Simulation summary

Within r2SCAN+rVV10, CaZrNI$_{3}$ (P2$_{1}$/c) is found to have a smallest splitting between the lowest and next conduction bands near the conduction band minimum of 1.42 eV, a smallest energy separation to the next band among states near the valence band maximum of 0.04 eV, an absolute CBM offset between spin channels of 0.00 eV, an abs(E$_{v}$↑ − E$_{v}$↓) of 0.00 eV and an avg. intralayer electron eff. mass of 0.31 mₑ. Within r²SCAN, scandium oxyiodide (Pmmn) is found to have a smallest splitting between the lowest and next conduction bands near the conduction band minimum of 0.64 eV, a smallest energy separation to the next band among states near the valence band maximum of 0.00 eV, an absolute CBM offset between spin channels of 0.00 eV, an abs(E$_{v}$↑ − E$_{v}$↓) of 0.00 eV and an average in-plane hole effective mass (r2SCAN) of 0.61 mₑ. Within r²SCAN, Ac$_{2}$Th$_{2}$O$_{6}$Te (Cmcm) is found to have a smallest splitting between the lowest and next conduction bands near the conduction band minimum of 0.00 eV, a smallest energy separation to the next band among states near the valence band maximum of 0.00 eV, an absolute CBM offset between spin channels of 0.00 eV and an abs(E$_{v}$↑ − E$_{v}$↓) of 0.00 eV. Li10PbSi2O10 (C2/m) was studied in r²SCAN, where its smallest splitting between the lowest and next conduction bands near the conduction band minimum equals 0.80 eV, its smallest energy separation to the next band among states near the valence band maximum equals 0.43 eV, its absolute CBM offset between spin channels equals 0.00 eV and its abs(E$_{v}$↑ − E$_{v}$↓) equals 0.00 eV. Li11BiO7 (C2/c) was studied in r²SCAN, where its smallest splitting between the lowest and next conduction bands near the conduction band minimum equals 0.13 eV, its smallest energy separation to the next band among states near the valence band maximum equals 0.00 eV, its absolute CBM offset between spin channels equals 0.00 eV and its abs(E$_{v}$↑ − E$_{v}$↓) equals 0.00 eV. LaIn$_{2}$I$_{5}$ (Amm2) was studied in r2SCAN+rVV10, where its smallest splitting between the lowest and next conduction bands near the conduction band minimum equals 0.03 eV, its smallest energy separation to the next band among states near the valence band maximum equals 0.01 eV, its absolute CBM offset between spin channels equals 0.00 eV, its abs(E$_{v}$↑ − E$_{v}$↓) equals 0.00 eV and its mean valence-band hole mass parallel to the layers equals 0.34 mₑ. Within r2SCAN+rVV10, GeBr·H$_{2}$O (Cm) is found to have a smallest splitting between the lowest and next conduction bands near the conduction band minimum of 1.77 eV, a smallest energy separation to the next band among states near the valence band maximum of 0.02 eV and an avg. intralayer electron eff. mass of 0.03 mₑ. Within r²SCAN, NaTiON (Pmmn) is found to have a smallest splitting between the lowest and next conduction bands near the conduction band minimum of 1.92 eV, a smallest energy separation to the next band among states near the valence band maximum of 0.53 eV and an averaged effective mass of the heavier carrier type (electron or hole) of 0.64 mₑ. Si10O19 (P1) was studied in r²SCAN, where its smallest splitting between the lowest and next conduction bands near the conduction band minimum equals 0.57 eV, its smallest energy separation to the next band among states near the valence band maximum equals 1.31 eV, its absolute CBM offset between spin channels equals 0.00 eV, its abs(E$_{v}$↑ − E$_{v}$↓) equals 0.00 eV, its averaged effective mass of the heavier carrier type (electron or hole) equals 0.88 mₑ and its heavier-to-lighter carrier mean effective mass ratio equals 1.03. Within r²SCAN, orthorhombic strontium cerate is found to have a smallest splitting between the lowest and next conduction bands near the conduction band minimum of 0.00 eV, a smallest energy separation to the next band among states near the valence band maximum of 0.00 eV, an absolute CBM offset between spin channels of 0.00 eV and an abs(E$_{v}$↑ − E$_{v}$↓) of 0.00 eV. Ca$_{2}$GaSeBr$_{5}$ (P3m1) was studied in r2SCAN+rVV10, where its smallest splitting between the lowest and next conduction bands near the conduction band minimum equals 3.19 eV, its smallest energy separation to the next band among states near the valence band maximum equals 0.00 eV and its avg. intralayer electron eff. mass equals 0.17 mₑ. Si17N21 (C2/m) was studied in r²SCAN, where its smallest splitting between the lowest and next conduction bands near the conduction band minimum equals 0.00 eV, its smallest energy separation to the next band among states near the valence band maximum equals 0.50 eV, its absolute CBM offset between spin channels equals 0.00 eV and its abs(E$_{v}$↑ − E$_{v}$↓) equals 0.00 eV. Ra$_{2}$YPaO$_{6}$ (Fm$\bar{3}$m) was studied in r²SCAN, where its smallest splitting between the lowest and next conduction bands near the conduction band minimum equals 0.52 eV and its smallest energy separation to the next band among states near the valence band maximum equals 0.00 eV. Within r²SCAN, alpha-ZrNCl (Pmmn) is found to have a smallest splitting between the lowest and next conduction bands near the conduction band minimum of 1.06 eV, a smallest energy separation to the next band among states near the valence band maximum of 0.95 eV and an average in-plane hole effective mass (r2SCAN) of 0.49 mₑ. Within r²SCAN, CsCa$_{2}$V$_{3}$O$_{10}$ (P4/mmm) is found to have a smallest splitting between the lowest and next conduction bands near the conduction band minimum of 0.16 eV and a smallest energy separation to the next band among states near the valence band maximum of 0.00 eV. Within r2SCAN+rVV10, NbVO$_{5}$ (Cmcm) is found to have a smallest splitting between the lowest and next conduction bands near the conduction band minimum of 0.00 eV, a smallest energy separation to the next band among states near the valence band maximum of 0.00 eV and an avg. intralayer electron eff. mass of 0.44 mₑ. CsSb$_{2}$I$_{5}$Cl$_{2}$ (Fmm2) was studied in r2SCAN+rVV10, where its smallest splitting between the lowest and next conduction bands near the conduction band minimum equals 0.04 eV, its smallest energy separation to the next band among states near the valence band maximum equals 0.06 eV and its averaged effective mass of the heavier carrier type (electron or hole) equals 0.27 mₑ.